Computed values

## non-crystalline In–Ga–Zn oxide with [In]:[Ga]:[Zn] = 10:1:1, O atom (of a hydroxyl; neighbours Zn at 1.99 Å (which has 5 O), In at 2.25 Å (6 O), In at 2.33 Å (5 O); H at 0.988 Å; 0.99 Å from the defect) at interstitial H (charge +1; as a hydroxyl; nearest metals Zn at 2.5 Å, In at 2.8 Å, In at 2.9 Å, In at 2.9 Å and In at 3.0 Å), 1 eV broadening, energies calibrated against the measured ZnO peak
LAK with a full core hole on r2SCAN geometries results
remark: not checked against measurements; a learned potential made the glass
peak cross-section of the O K-edge absorption (the only peak): 1.24 Mb

## pristine α-Al2O3(1-102), C atom (bonded to 2 H, O and C) of intact adsorbed EtOH, θ = 0.82 nm⁻²
r2SCAN ΔSCF on r2SCAN+rVV10 geometries results
core-level C 1s binding energy (from the vacuum level of the adsorbate-free surface, calibrated to one measured line): 292.38 eV

## a shorted capacitor of polar (Pca21) ZrO2 (111) between Ru(0001) electrodes, 6 cation planes thick, hcp Ru strained to fit the film, abrupt single-domain model, polarization counted from cubic fluorite, with 1/2 H added for each outermost cation at its top interface
PBEsol with a finer k-mesh on r2SCAN+rVV10 geometries results
remark: not checked against measurements
energy difference between the polarities (polarized up minus down): -0.17 J/m²

## 3C-silicon carbide, Ag substituting for Si (Ag_Si), 3C polytype, charge -1, spin 1, about C3v symmetry, nucleus: Ag with 4 C at 2.12 to 2.15 Å, part of the defect, 2.15 Å from the atom with the most spin
HSE06 results
remark: transition-metal guests' couplings missed their lab check; the orbital term is left out, and may be large
axial ¹⁰⁷Ag hyperfine coupling b (A∥ = a + 2b): 10.9 MHz

## oxygen vacancy near the SiO2/GaN(1-100) interface, 0.7 Å into the amorphous SiO2 from interface 1, total charge 0, reaction: the O vacancy + H2 → 2 H on its cations
r²SCAN results
remark: one path at one site in one model; an end point may not be fully relaxed; not checked against measurements
energy of the initial state relative to the neutral site alone and H2 in the gas: 0.28 eV

## gaseous CuCl(PH3), name: chloro(phosphine)copper
binary-encounter-Bethe (BEB) theory on G0W0 levels//ωB97X-D3(BJ) results
remark: not checked against measurements
electron-impact ionization rate coefficient (Maxwellian electrons, kT = 2 eV): 3.6e-16 m³/s
electron-impact ionization rate coefficient (Maxwellian electrons, kT = 3 eV): 2.7e-15 m³/s
electron-impact ionization rate coefficient (Maxwellian electrons, kT = 5 eV): 1.6e-14 m³/s
electron-impact ionization rate coefficient (Maxwellian electrons, kT = 10 eV): 7.8e-14 m³/s

## hafnon (hafnium silicate), Sc substituting for Hf (Sc_Hf), charge +1, spin 1, about C1 symmetry, nucleus: Sc with 8 O at 2.05 to 2.77 Å, part of the defect, 2.29 Å from the atom with the most spin
PBEsol on HSE06 geometries results
remark: not checked against measurements; a lower, rearranged state exists
quadrupole coupling eQVzz/h of ⁴⁵Sc: -16.5 MHz

## OH-terminated α-cristobalite SiO2(101) with 4.9 single Si-OH groups per nm², band of the O-H stretch of weakly hydrogen-bonded OH bonded to Si (the lower in wavenumber of 2 such; one mode per cell) at the reacting site before the step Ge-O-H* + HfCl4 → Ge-O-HfCl3* + HCl (earlier: GeCl4 binds at O-H and loses Cl as HCl, then H2O replaces the grafted group's Cl with OH, releasing HCl (three times)), 1.6 nm² per periodic cell
PBEsol results
remark: not checked against measurements
infrared intensity (per cell, field normal to the surface): 14 km/mol

## O vacancy in the near-interface region of SiO2 on polar-face Al0.25Ga0.75N, interface 2 between Al0.25Ga0.75N (N face, (000-1)) and amorphous SiO2, 1.4 Å into the SiO2, 2 Si nearest neighbours
HISS results
remark: one site in one model; a metastable level in HSE06; not converged with the cell's size; the same calculation in HSE06 missed its lab check
transition level above valence band of Al0.25Ga0.75N (+2/+1): 2.94 eV

## initially bare Au(111), after adsorbing 27.5 O per nm², reaction O(g) → O(surface), 0.87 nm² cell
RPBE//r2SCAN+rVV10 results
remark: r2SCAN+rVV10 missed its lab check; a rebuilt layer, which a real surface needn't reach
mean reaction energy (from zero up to this coverage): -2.63 eV

## gallium nitride, B substituting for Ga complexed with Mg substituting for Ga (B_Ga–Mg_Ga), charge 0, spin 1/2, about C1 symmetry, nucleus: Mg with 4 N at 2.03 to 2.13 Å, part of the defect, 3.81 Å from the atom with the most spin
r2SCAN on HSE06 geometries results
remark: the isotropic part lacks core polarization
isotropic ²⁵Mg hyperfine coupling a: 0.02 MHz
axial ²⁵Mg hyperfine coupling b (A∥ = a + 2b): -0.07 MHz

## initially bare rutile GeO2(110), after replacing 3.7 O per nm² by S, reaction O(surface) + H2S(g) → S(surface) + H2O(g), 1.07 nm² cell
rev-vdW-DF2//r2SCAN+rVV10 results
remark: not checked against measurements; a rebuilt layer, which a real surface needn't reach; sensitive to the slab's thickness
mean reaction energy (from zero up to this coverage): 0.08 eV
mean reaction energy (from 2.8 per nm² up to this coverage): 0.06 eV

## Si–Si bond scission in SiHF2-SiH3 (Si cluster model) by aqueous F⁻ in the presence of NH4⁺, associative reaction path, 1 M etchant as a preformed complex, 3 added explicit waters
ωB97M-V/SMD//B3LYP-D4 results
remark: this method missed its lab check; the change with temperature is unreliable
Gibbs energy barrier at 80 °C (largest rise from the reactants or any minimum reached first, even off the path): 72.5 kJ/mol
log10 of the Eyring rate per bond in s⁻¹ (80 °C, 1 mol/L of preassociated etchant): 2.1

## amorphous In-Ga-Zn oxide (In:Ga:Zn = 3:1:2), In atom (bonded to 5 O; 3.59 Å from the defect) at interstitial H (charge -1; as H on metal; nearest metals In at 1.8 Å, Zn at 2.0 Å, Ga at 2.7 Å, In at 2.8 Å and Zn at 2.9 Å)
HSE06 on r2SCAN geometries results
remark: such values missed their lab check, which had only other elements; a learned potential made the glass; usually not the lowest form at this charge; includes a lasting rearrangement of the glass
quadrupole coupling C_Q of ¹¹⁵In: 141 MHz

## one additional Mo atom in a low-density amorphous SiO2 network, +1 charge state, average over supercells
PBEsol on r2SCAN geometries results
remark: not checked against measurements; the glass is a bond-switching model
barrier to migrate 10 Å from its lowest site: 0.83 eV

## aluminum nitride, Se substituting for N (Se_N), total magnetic moment 0 μB for q = +1 and 1 μB for q = 0
HISS results
remark: this method missed its lab check
transition level above valence band (+1/0): 5.78 eV
transition level below conduction band (+1/0): 0.83 eV